Task: estimate the DFT (LDA) result for NbV₂Si₆ (space group C2/m, no. 12).
Answer: density of states within about 0.2 eV of the Fermi level 0.393 states/eV per atom

Q: What does DFT (LDA) give for MoCoSi (space group F4̄3m, no. 216)?
A: The density of states within about 0.2 eV of the Fermi level is 1.552 states/eV per atom, the mean Fermi velocity is 1.750 10⁵ m/s and the largest spin moment on one atom is 0.000 μB.

Task: estimate the DFT (PBEsol) result for Ti₃PtSi₄ (space group Pm, no. 6) (-4.5% strain along [001], no Poisson relaxation).
Answer: density of states within about 0.2 eV of the Fermi level 0.621 states/eV per atom, energy relative to the unstrained cell 19.41 meV/atom and uniaxial stress, positive in tension -9.146 GPa

Q: What does DFT (PBE) give for MoNiSi₄ (space group R3̄m, no. 166) (pressurized to 2.5 GPa) (remark: doubtful)?
A: The density of states within about 0.2 eV of the Fermi level is 0.272 states/eV per atom.

Q: What does revTPSS give for MgSiNi₃ (space group Pm3̄m, no. 221)?
A: The density of states within about 0.2 eV of the Fermi level is 0.575 states/eV per atom.

Task: estimate the rev-vdW-DF2 result for CuGeSb₂S₅ (space group P3m1, no. 156) ((0001)-plane biaxial strain: -0.5%).
Answer: density of states within about 0.2 eV of the Fermi level 0.461 states/eV per atom, energy relative to the unstrained cell 0.365 meV/atom and mean in-plane stress, positive in tension -0.540 GPa

Task: estimate the WC result for Li₂Ta₂P₃Cl₃ (space group Amm2, no. 38).
Answer: density of states within about 0.2 eV of the Fermi level 0.384 states/eV per atom

Q: What does DFT (PBEsol) give for Fe2GaP (space group P21) (+4.5% biaxial strain in the (001) plane, other dimensions held)?
A: The density of states within about 0.2 eV of the Fermi level is 0.745 states/eV per atom, the spin polarisation near the Fermi level is -69.53 %, the largest spin moment on one atom is 1.209 μB, the energy relative to the unstrained cell is 47.03 meV/atom and the mean in-plane stress, positive in tension is 13.24 GPa.

Q: What does DFT (LDA) give for AlB2-type vanadium diboride (-3% biaxial strain parallel to (0001), zero out-of-plane strain)?
A: The density of states within about 0.2 eV of the Fermi level is 0.407 states/eV per atom and the mean Fermi velocity is 4.992 10⁵ m/s.

Task: estimate the DFT (r2SCAN) result for MoWO5 (space group Amm2) (on the lattice of HfWO5).
Answer: density of states within about 0.2 eV of the Fermi level 0.312 states/eV per atom

Q: What does DFT (LDA) give for a sheet of YZrCl2 (+1.2% biaxial strain in its plane)?
A: The density of states within about 0.2 eV of the Fermi level is 0.946 states/eV per atom.

Task: estimate the DFT (PBE) result for LiLaPbP₂ (space group Pmmm, no. 47) ((001)-plane biaxial strain: -2.25%).
Answer: density of states within about 0.2 eV of the Fermi level 0.289 states/eV per atom and mean in-plane stress, positive in tension -3.536 GPa

Q: What does rSCAN give for Sn₄SiGe₃ (space group P3m1, no. 156) (remark: doubtful)?
A: The density of states within about 0.2 eV of the Fermi level is 0.017 states/eV per atom.

Q: What does DFT (PBEsol) give for NiCu₃ (space group Cmmm, no. 65)?
A: The density of states within about 0.2 eV of the Fermi level is 0.512 states/eV per atom and the mean Fermi velocity is 5.449 10⁵ m/s.

Task: estimate the DFT (LDA) result for zirconium trichloride (space group P6₃/mcm, no. 193) (uniaxial [11̄00] strain of -0.75%) (remark: doubtful).
Answer: density of states within about 0.2 eV of the Fermi level 0.373 states/eV per atom

Q: What does LDA+U give for AuCu3-type ScIn₃ (space group Pm3̄m, no. 221) (remark: doubtful)?
A: The density of states within about 0.2 eV of the Fermi level is 0.506 states/eV per atom and the mean Fermi velocity is 5.719 10⁵ m/s.

Task: estimate the DFT (PBEsol) result for MgAgZn₂ (space group Fm3̄m, no. 225) (pressurized to 4 GPa).
Answer: density of states within about 0.2 eV of the Fermi level 0.226 states/eV per atom and mean Fermi velocity 12.78 10⁵ m/s

Q: What does DFT (PBE) give for ZnSiBi2 (space group R3m)?
A: The density of states within about 0.2 eV of the Fermi level is 0.265 states/eV per atom and the mean Fermi velocity is 4.931 10⁵ m/s.

Task: estimate the r2SCAN+rVV10 result for La₃InO (space group Pm3̄m, no. 221) (lattice parameters set to Pr₃InO values).
Answer: density of states within about 0.2 eV of the Fermi level 0.553 states/eV per atom, shear modulus (Hill average) 46.14 GPa, Young's modulus (Hill average) 117.3 GPa, elastic constant C11 155.7 GPa, elastic constant C12 50.13 GPa and elastic constant C44 42.17 GPa

Q: What does DFT (r2SCAN) give for TiCrP (space group P6̄2m, no. 189) (pressurized to 20 GPa)?
A: The density of states within about 0.2 eV of the Fermi level is 0.436 states/eV per atom.

Task: estimate the LAK result for theta-dinickel silicide.
Answer: density of states within about 0.2 eV of the Fermi level 0.563 states/eV per atom

Task: estimate the DFT (r2SCAN) result for D019 yttrium trialuminide (remark: doubtful).
Answer: density of states within about 0.2 eV of the Fermi level 0.278 states/eV per atom

Q: What does DFT (PBEsol) give for InAlGe (space group P6₃/mmc, no. 194)?
A: The density of states within about 0.2 eV of the Fermi level is 0.450 states/eV per atom.

Q: What does DFT (PBE) give for FeCoPtNi (space group Pmmm, no. 47)?
A: The density of states within about 0.2 eV of the Fermi level is 0.697 states/eV per atom, the spin polarisation near the Fermi level is -49.63 % and the largest spin moment on one atom is 2.906 μB.